Calculated properties

compound	symmetry	system	experiment	theory	calculated band gap [eV]
Mo2RuNi	-	(100) slab, film thickness ca. 8 Å, Miller indices {110} in the underlying tetragonal lattice, Cu substitution at the outermost Ni positions	-	hybrid DFT (HSE06)	0.0
tetragonal TaRh2Al	No. 123	-	-	DFT-PBEsol	0.0
tetragonal LaIrRhAs2(100) surface	No. 129	4.3 Å thick	-	HISS	0.0
FrGaSSe	P-1	(100) surface, 5.5 Å film	-	hybrid DFT (HSE06)	3.5
marcasite-type platinum dibismuthide(110) surface	-	8.6 Å thick	bulk PtBi2 (phase not stated): band gap = 0 eV (a metal, no gap)	hybrid DFT (HSE06)	0.0
orthorhombic perovskite lanthanum gallate	-	-	band gap = 4.4 eV (orthorhombic perovskite)	HISS	6.6
tetragonal MgY2Au	No. 123	-	-	hybrid DFT (HSE06)	0.0
SrInP	Pnma	(100) surface, 3.7 Å film	-	hybrid DFT (HSE06)	0.7
tetragonal Ag4Cu(110) surface	No. 123	4.0 Å thick	-	DFT (r2SCAN)	0.0
tetragonal Y5Ir4Ni(110) surface	No. 123	4.7 Å thick	-	HISS	0.0
rhombohedral InSnSb(11-20) surface	No. 160	4.2 Å thick	-	mBEEF	0.0
Cs2In2As2S	-	(110) film, about 12 Å thick (on the ordered crystal's own axes), with Tl for the outermost Cs	-	DFT (r2SCAN)	1.6
monoclinic InGaAl8P8Sb2	No. 5	-	-	LDA (VWN)	0.4
trigonal CdZn2Se3	No. 156	-	-	PBE0@PBE	2.4
HfZrN	P3m1	(11-20) surface, 4.8 Å film	-	hybrid DFT (HSE06)	0.0
BaAuSn	P-6m2	-	-	WC	0.0
orthorhombic Mn4GaAl(100) surface	No. 65	3.9 Å thick	-	hybrid DFT (HSE06)	0.0
monoclinic W2SnS4Se2	No. 8	-	-	HSE06@PBE	0.8
monoclinic Au2Cu8Ge	No. 12	-	-	HISS	0.0
Mg2La8In	C2/m	-	-	hybrid DFT (HSE06)	0.0
tetragonal MnPt4Pd3	No. 139	-	-	DFT-PBEsol	0.0
MgSc2Zn	P4/mmm	(110) surface, 7.0 Å film	-	HISS	0.0
tetragonal SmAu2Si2	No. 139	-	-	hybrid DFT (HSE06)	0.0
tetragonal CoNi2Ga	No. 123	-	-	DFT-PBEsol	0.0